{"compound": "orthorhombic BaZnSn2 (001)", "space_group": "Cmcm", "system": "d_slab = 4.7 Å", "method": "PBEsol", "WF [eV]": 3.67}
{"compound": "Ta2WCu", "system": "thin (110)-oriented layer, thickness ≈ 9 Å, Ag substituted for the outermost Cu", "method": "HISS", "WF [eV]": 5.11}
{"compound": "NbCuAl", "space_group": "I4mm", "system": "(100) surface, 5.7 Å film", "method": "BEEF-vdW", "WF [eV]": 4.15}
{"compound": "rhombohedral Mg4IrCu2 (0001)", "space_group": "R-3m", "system": "d_slab = 21.1 Å", "method": "TASK", "WF [eV]": 2.88}
{"compound": "cubic BeCu (110)", "space_group": "Pm-3m", "system": "d_slab = 15.1 Å", "method": "HSE06", "WF [eV]": 5.06}
{"compound": "Ru2PtAl3", "system": "thin (101)-oriented layer, parent-cubic {310} orientation, thickness of about 11 Å, with replacement of the outermost aluminum by silicon", "method": "r2SCAN", "WF [eV]": 4.27}
{"compound": "RhZn", "system": "(110) film, about 10 Å thick, with Au for the outermost Rh", "method": "r2SCAN", "WF [eV]": 4.93}
{"compound": "tetragonal Ru2IrSi3 (101)", "space_group": "P4/mmm", "system": "d_slab = 11.2 Å", "method": "mBEEF", "WF [eV]": 4.80}
{"compound": "trigonal HfNbCSn (11-20)", "space_group": "P-3m1", "system": "d_slab = 8.2 Å", "method": "PBEsol", "WF [eV]": 3.83}
{"compound": "monoclinic Zr5Ni2 (001)", "space_group": "C2/c", "system": "d_slab = 9.3 Å", "method": "PBEsol", "WF [eV]": 3.74}
{"compound": "AlB2-type magnesium diboride (10-11)", "system": "d_slab = 6.3 Å", "method": "r²SCAN+rVV10", "WF [eV]": 3.79}
{"compound": "rhombohedral Hf3NbN4 (11-20)", "space_group": "R-3m", "system": "d_slab = 6.3 Å", "method": "optPBE-vdW", "WF [eV]": 3.65}
{"compound": "HfTa4C5", "space_group": "I4/mmm", "system": "(110) surface, 8.9 Å film", "method": "PBEsol", "WF [eV]": 3.51}
{"compound": "U4O8Br3Cl", "system": "freestanding sheet", "method": "PBEsol", "remark": "doubtful", "WF [eV]": 5.61}
{"compound": "CaZn2GaSi", "system": "thin (100)-oriented layer, slab thickness of about 8 Å, indexed in the ordered cell, Ca atoms nearest the surface replaced with La", "method": "OFR2", "WF [eV]": 3.57}
{"compound": "Pd5Ag", "system": "thin (010)-oriented layer, roughly 12 angstroms thick", "method": "r2SCAN", "WF [eV]": 5.06}
{"compound": "tetragonal NbPd8 (100)", "space_group": "I4/mmm", "system": "d_slab = 8.2 Å", "method": "HSE06", "WF [eV]": 4.69}
{"compound": "Au4CuGa", "system": "thin (010)-oriented layer, thickness ≈ 11 Å, indexed as {001} in the underlying tetragonal cell, Ag substituted for the outermost Au", "method": "HSE06", "remark": "doubtful", "WF [eV]": 4.23}
{"compound": "tetragonal ZnAl3 (110)", "space_group": "P4/mmm", "system": "d_slab = 6.0 Å", "method": "HSE06", "WF [eV]": 4.55}
{"compound": "orthorhombic Zr2Pt3Si4 (110)", "space_group": "Cmce", "system": "d_slab = 10.1 Å", "method": "r²SCAN+SOC", "WF [eV]": 4.56}
{"compound": "tetragonal CsCo2S2 (100)", "space_group": "I4/mmm", "system": "d_slab = 3.7 Å", "method": "vdW-DF-cx+SOC", "WF [eV]": 4.21}
{"compound": "tetragonal Ag2In2Sn (100)", "space_group": "P4/mbm", "system": "d_slab = 16.4 Å", "method": "optB86b-vdW", "WF [eV]": 4.27}
{"compound": "tetragonal BaIn2Ga2 (100)", "space_group": "I4/mmm", "system": "d_slab = 7.1 Å", "method": "MS-B86bl", "WF [eV]": 3.63}
{"compound": "monoclinic BaPt2AsSb (010)", "space_group": "P2_1/m", "system": "d_slab = 4.6 Å", "method": "WC", "WF [eV]": 3.35}